Computed values

non-crystalline In–Ga–Zn oxide with [In]:[Ga]:[Zn] = 4:2:3, O atom (bonded to 2 In, 1 Ga and 1 Zn; 3.57 Å from the defect) at an O vacancy (charge +2; the missing O was bonded to 1 In, 1 Ga and 1 Zn; nearest metals In at 2.3 Å, Zn at 2.7 Å, Zn at 2.7 Å, Ga at 3.2 Å and Ga at 3.4 Å) | DFT-r2SCAN (remark: not checked against measurements; a learned potential made the glass; includes a lasting rearrangement of the glass; without the cell's charged background, about 0.2 eV higher per unit of positive charge; with the core hole its sign may differ) | initial-state O 1s binding-energy shift (relative to its element's mean in the defect-free film): -0.09 eV | initial-state O 1s binding-energy shift (relative to the same atom without the defect): -0.22 eV
HfO2 (hafnium oxide) (space group P2_1/c), decohesion at a (-111) layer of interstitial hydrogen atoms, baddeleyite (monoclinic), a < b < c, β = 100°, 4.57 H/nm² (2 per primitive surface cell), charge-neutral cell, cleaved between planes 0.67 Å apart, O-terminated on both faces | DFT-r2SCAN | traction (at a rigid opening of 2.2 Å): 2.98 GPa
(V_O + H) near the interface of amorphous Al2O3 with overlying orthorhombic Hf0.5Zr0.5O2(100), z = 0.7 Å into amorphous Al2O3, with z = 0 at interface 1 | DFT-r2SCAN (remark: one site in one model; a lower structure may be missing; not checked against measurements) | binding energy (positive if bound) relative to interstitial H 5.4 Å into the amorphous Al2O3 (Fermi level at mid-gap of orthorhombic Hf0.5Zr0.5O2): -0.09 eV
H at an interstitial site in a-Ga2O3, model 5 (180 atoms/cell) | HISS + transition-state theory with r²SCAN prefactors (remark: a learned potential made the glass; the activation energy is too high, to judge by measurements) | log10 of the defect's diffusivity in cm²/s (at 100 °C, Fermi level at the conduction band minimum, with trapping at charge -1): -34.2 | log10 of the defect's diffusivity in cm²/s (at 200 °C, Fermi level at the conduction band minimum, with trapping at charge -1): -27.3 | log10 of the defect's diffusivity in cm²/s (at 300 °C, Fermi level at the conduction band minimum, with trapping at charge -1): -22.8 | log10 of the defect's diffusivity in cm²/s (at 400 °C, Fermi level at the conduction band minimum, with trapping at charge -1): -19.6
hydroxylated α-cristobalite SiO2(101) (single silanols, 4.9 OH/nm²), band of the antisymmetric N-C stretch of CH3 bonded to N (the higher in wavenumber of 2 such; 2 modes per cell) at the reacting site after the step O-H* + HfCp(NMe2)3 → O-Hf(NMe2)3* + CpH, lateral cell size 1.6 nm² | r²SCAN+rVV10 (remark: such values missed their lab check in r2SCAN+rVV10; the product may have lower forms) | harmonic wavenumber (intensity-weighted mean): 1171 cm-1
bare In0.5Ga0.5As(110), O atom (bonded to 2 O) of intact adsorbed O3, coverage 0.69 per nm² | HSE06 ΔSCF on r²SCAN+rVV10 geometries (remark: its lab check passed, but had no case like this; the alloy is an ordered stand-in; at best metastable, as a reacted form is lower; less sure, as electrons probably drifted into a level that the hole pulls down) | core-level O 1s binding energy (from the vacuum level of the adsorbate-free surface, calibrated to one measured line): 538.17 eV
the reaction Ru(cymene)(chd)* → Ru(chd)* + cymene* on Ru(10-15) precovered with 5.9 NH per nm², 1.69 nm² cell, chd: 1,3-cyclohexadiene, cymene: p-cymene | harmonic transition-state theory on r²SCAN+rVV10//rev-vdW-DF2 (remark: the same calculation in rev-vdW-DF2 missed its lab check on clean surfaces' barriers; the layer rearranges into a higher form than its reference, and a lower one may exist; an adsorbate's ring lies on the surface, and has nearly left its metal; an adsorbed state may be short-lived; the barrier may be far too high, as the path may not begin at the reactant's lowest pose; the search may have missed a lower arrangement of the layer; may be too fast, as any rise to the separated fragments isn't counted) | log10 of the forward rate constant in s⁻¹ (200 °C): -0.2 | log10 of the forward rate constant in s⁻¹ (300 °C): 2.1 | log10 of the forward rate constant in s⁻¹ (400 °C): 3.8
InGaZnO4 (space group P2/m), Si on Ga's site next to a vacancy of In, with its cations ordered, on the In site with 6 O neighbours at a mean 2.19 Å, net spin 2 μB at charge 0 and 1 μB at charge -1 | HISS (remark: one charge is never the lowest (negative U); the same atoms are lower as another defect; such values missed their lab check) | emission width at 0 K (electron capture at charge 0): 0.53 eV
GaSb (gallium antimonide) (space group F-43m), Ga primary knock-on atom (PKA), one 7.57 eV recoil event along [0.27 -0.77 1] in a 144-atom cell at 0 K, 4-fold coordinated by Sb, launched 48° from the vector to a bonded neighbour, initial line of flight passing 1.1 Å from the Ga atom 4.2 Å ahead | RPBE on r²SCAN geometries (remark: not checked against measurements) | potential energy over the perfect crystal's (at the trajectory's highest frame): 5.48 eV
cleavage of the Ti–O bond of TiF3–OSi(OH)3, a molecular model of titanium silicate, by H2O2 in aqueous solution with retention of the O–O linkage, explicit solvation by 3 extra H2O, etchant conc. 1 M, alternate mechanism to the lowest found, via initial addition of the new ligand to the metal | ωB97M-V/SMD//B3LYP-D4 (remark: this method missed its lab check; the metal has fewer neighbors than in many solids, so may react far more easily than its film; the metal may hold too few waters; ωB97M-V's barriers on metals are below measured ones; forms with a further bridge, which can be much lower, were left out) | Gibbs energy barrier at 25 °C (largest rise from the reactants or any minimum reached first): 33.8 kJ/mol
N diffusion along the coincidence interface between Cu (111) and the O-terminated (0001) face of α-quartz SiO2, 4:1 heterointerface supercell, azimuthal angle 0°, misfit strain of 2.8% and 2.8% accommodated in SiO2 | RPBE (remark: the same calculation in r2SCAN missed its lab check; an idealized interface; some host atoms leave their sites in the lowest form) | energy of the interstitial N above the most stable state of N there: 0.01 eV
β-Si3N4, Si_{N}-Ti_{Si} pair, charge +2, spin 3/2, on the N site with 3 Si at a mean 1.74 Å, about Cs symmetry, nucleus: Si with 4 N at 1.73 to 1.74 Å, 4.85 Å from the atom with the most spin, mean of 2 alike | r²SCAN on HSE06 geometries (remark: the ground state is unsure) | net spin on the atom (in its Voronoi cell): 0.008 electrons
missing O atom near the interface of amorphous ZrO2 with amorphous Al2O3, z = 3.2 Å into a-ZrO2 (z = 0 at interface 1), bonding neighbors: 3 Zr | DFT-HSE06 (remark: one site in one model; the glass itself may hold the carrier; a lower structure may be missing; this method missed its lab check; includes rebonding) | mass-weighted displacement ΔQ between the charge states (+2/0): 16.4 amu^½ Å
HfZrO4 (hafnium zirconium oxide) (space group Pc), Ga_{Hf}-Y_{Zr} pair, polar orthorhombic phase, Hf and Zr in alternate (001) planes, charge -1, spin 1/2, about C1 symmetry, nucleus: Y with 8 O at 2.13 to 3.05 Å, part of the defect, 2.42 Å from the atom with the most spin | DD-PBE0 on HSE06 geometries (remark: this charge is never the stable one; the isotropic part lacks core polarization) | isotropic ⁸⁹Y hyperfine coupling a: 1.34 MHz | axial ⁸⁹Y hyperfine coupling b (A∥ = a + 2b): -0.50 MHz
V self-adatom on V(110) | transition-state theory on PBEsol (remark: the same calculation in r2SCAN+rVV10 missed its lab check on barriers; functionals disagree on its spin; only a scale, as the barrier is under 3 kT) | rate per path of hopping in the easiest direction (250 °C): 1.6e+11 s⁻¹ | rate per path of hopping in the easiest direction (400 °C): 3e+11 s⁻¹
clean iridium (111) surface, ordered monolayer of the phosphonic acid C2H7O3P (R-PO(OH)2 → RPO3H* + ½ H2, R = ethyl), 3.93 × 10¹⁴ molecules/cm², 1 per cell | BEEF-vdW on rev-vdW-DF2 geometries (remark: not checked against measurements; a thicker slab probably binds a little more strongly) | reaction energy per molecule (from the uncoated surface and the gas, negative if favourable): -0.90 eV
bare θ-TaN(0001), ending in Ta, surface Ta atom (bonded to H and 3 N; level with the adsorbate-free surface's top heavy atom) beside reacted EtOH (split into C2H5O (on Ta) and H (on Ta)), 1.12 nm⁻² coverage | RPBE ΔSCF on r²SCAN+rVV10 geometries (remark: its lab check passed, but had no case like this; the surface is metastable, as it has a lower form; its calibration, in a metal, may not carry over; other products may be lower) | core-level Ta 4f7/2 binding energy (from the Fermi level, calibrated to one measured line): 22.55 eV
shorted capacitor of polar (Pca21) Hf0.5Zr0.5O2 (001) on Ti-ended TiN(111) and under Ta-ended TaN(111), 8 cation planes thick, ordered alloy, rock-salt TiN and rock-salt TaN strained to fit the film, abrupt single-domain model, polarization counted from cubic fluorite | PBEsol on r²SCAN+rVV10 geometries (remark: not checked against measurements; an electrode reconstructed; such voltages were far off in lab checks, mostly with the wrong sign) | built-in voltage (top electron barrier minus bottom, at zero displacement field): 0.62 V
GaP (gallium phosphide), N_{P}-Si_{Ga} pair, charge 0, spin 1/2, about Cs symmetry, nucleus: Ga with 1 N at 2.14 Å and 3 P at 2.39 to 2.40 Å, 3.32 Å from the atom with the most spin, mean of 2 alike | DFT-HSE06 (remark: probably depends on the cell's size; the isotropic part lacks core polarization) | principal ⁶⁹Ga hyperfine value (smallest in size): 504 MHz | principal ⁶⁹Ga hyperfine value (middle in size): 505 MHz | principal ⁶⁹Ga hyperfine value (largest in size): 536 MHz
a-InGaO (In:Ga = 1:5), O atom (bonded to 3 Ga; 3.93 Å from the defect) at interstitial H (charge -1; as a hydroxyl; nearest metals Ga at 2.3 Å, Ga at 2.5 Å, Ga at 2.6 Å, Ga at 2.7 Å and Ga at 2.7 Å) | DFT-r2SCAN (remark: such values missed their lab check; a learned potential made the glass; metals trap two of the electrons, and in HSE06 such forms are almost never as stable as charge +1; includes a lasting rearrangement of the glass) | quadrupole coupling C_Q of ¹⁷O: 5.55 MHz | field-gradient asymmetry η: 0.15
a-GaZnO (Ga:Zn = 5:1), H atom (neighbours Ga at 1.58 Å (which has 3 O), Ga at 1.77 Å (4 O); nearest O at 2.30 and 2.46 Å) at an O vacancy with two H 3.8 and 4.0 Å away (charge +1; as unbonded H and H on metal; the missing O was bonded to 3 Ga; the metals nearest to the vacant site are Ga at 1.7 Å, Ga at 2.1 Å, Ga at 2.5 Å, Ga at 3.0 Å and Ga at 3.4 Å) | DFT-r2SCAN (remark: a learned potential made the glass; this form is never the stable one in HSE06) | net s spin on the atom (in its PAW sphere): 0.001 electrons
H2* → 2 H* on CH2CHCH2-precovered Rh(211) (2.8 CH2CHCH2/nm²), simulation cell of 1.07 nm² in the surface plane | r²SCAN+rVV10//rev-vdW-DF2 (remark: the same calculation in rev-vdW-DF2 missed its lab check on clean surfaces' barriers; the barrier may be too high, as the path starts above the reactants' lowest state; the slab's lower magnetic state isn't used) | reverse activation barrier from the separately adsorbed products: 0.87 eV | energy of the transition state relative to the gas-phase reactant: -0.27 eV | energy of the transition state less that on the clean surface, both relative to the gas: 0.49 eV
germanium (100)-(2×1) with a single hydrogen on each dimer atom, etch step (*Ge)2(*GeH)GeBr + Br(g) → (*Ge)2GeBr2 + *GeH• (Br• breaking the Ge-Ge dimer bond), lateral cell area of 1.28 nm² | r²SCAN+rVV10 | length of the new Ge-Br bond in the product: 2.39 Å
free-standing (010) slab of antipolar orthorhombic (Pbca) ZrO2 with 6 cation layers, Miller indices referred to a 10.1 × 5.3 × 5.1 Å cell, NH substituted for O, 2 per 51 Å² surface cell on each side | LDA on r²SCAN+rVV10 geometries (remark: not checked against measurements; the bare film is only metastable) | energy change from the bare film (per O replaced by NH, taking up NH3 and giving off H2O, negative if favorable): 0.801 eV
the reaction Al(Me-amd)(C2H5)2* → Al(Me-amd)(C2H5)* + C2H5* on Al-terminated NiAl(100), Me-amd: N,N'-dimethylacetamidinate | harmonic transition-state theory on RPBE//rev-vdW-DF2 (remark: a bond is so stretched that an adsorbate may be little more than its pieces) | log10 of the forward rate constant in s⁻¹ (200 °C): 8.2 | log10 of the forward rate constant in s⁻¹ (300 °C): 9.0 | log10 of the forward rate constant in s⁻¹ (400 °C): 9.6
Zn2SnO4 (P4122) with Hf at 1.5×10²¹ cm⁻³ on 6.25% of Zn sites, ordered neutral dopants, site CN = 6 (O neighbors), undoped-host lattice (r2SCAN), site sym. 2, w/o SOC | HSE06 on r²SCAN geometries (remark: this method missed its lab check; another form is close in energy, and other methods may prefer it) | computed change in the band gap (undoped host with as many electrons in jellium): -0.282 eV | rise of the absorption edge (undoped host with as many electrons in jellium): 1.789 eV | optical effective mass (undoped host with as many electrons in jellium): 0.537 m_e | unscreened plasma energy (undoped host with as many electrons in jellium): 2.82 eV
GaAs (gallium arsenide), point defect Fe_{i}, M_tot = 4 μ_B at q = +2, M_tot = 3 μ_B at q = +1, metastable state at q = +2 | DFT-HSE06 | mass-weighted displacement ΔQ between the charge states (+2/+1): 1.89 amu^½ Å | largest displacement of an atom between the charge states (+2/+1): 0.10 Å
one Se atom on free-standing monolayer h-BN with a 21.8° tilt boundary of pentagons and heptagons, with B-B bonds, the relaxed defect's two sides differ, and one is called the upper, where it lands from above | r²SCAN+rVV10 (remark: bonds of the sheet break open) | height above the sheet's mid-plane: 2.13 Å | Bader charge of Se: -0.75 e | magnetic moment in the PAW sphere of Se: 0.00 μB | shortest distance from the guest Se to the sheet's B: 2.00 Å | largest displacement of an atom of the sheet: 0.60 Å | net spin moment: 0.00 μB
O vacancy with added H and OH near the interface of SiO2 on the polar faces of 4H-SiC, 0.9 Å into a-SiO2 from interface 1, SiO2/4H-SiC(0001) (Si face) | DFT-HSE06 (remark: one site in one model) | net spin moment (charge state +2): 0.00 μB
non-crystalline In–Ga–Zn oxide with [In]:[Ga]:[Zn] = 1:3:6, O atom (bonded to 1 Ga and 3 Zn; 2.96 Å from the defect) at interstitial H (charge -1; as H on metal; nearest metals Zn at 1.6 Å, In at 2.2 Å, Zn at 2.6 Å, Ga at 2.7 Å and Ga at 3.1 Å) | LAK on r²SCAN geometries (remark: such values missed their lab check; a learned potential made the glass; usually not the lowest form at this charge; includes a lasting rearrangement of the glass) | quadrupole coupling C_Q of ¹⁷O: 2.87 MHz
an N vacancy near the interface of Al2O3 on Al0.25Ga0.75N(0001), 1.5 Å into the Al0.25Ga0.75N from interface 1, the Ga face, (0001), of Al0.25Ga0.75N against Al2O3 | DFT-HSE06 (remark: one site in one model; a metastable level; the defect moves or rebonds away from this site; includes a wider rearrangement of the stack; a lower state of another sort isn't counted; an unsure charge correction; this method missed its lab check) | transition level above valence band of Al0.25Ga0.75N (+3/+2): 2.21 eV
clean Si(001)-2×1, band of the Si-H stretch of SiH bonded to Ge and two Si (one mode per cell) at the reacting site after the step Ge2H6(g) → Ge2H5* + H* (at the two atoms of one dimer (bare Si and bare Ge)), 2.4 nm² cell | r²SCAN+rVV10 (remark: the product may have lower forms) | mean length of the stretching bonds: 1.493 Å | Cartesian force constant between the bond's two atoms (along the bond): 16.1 eV/Å²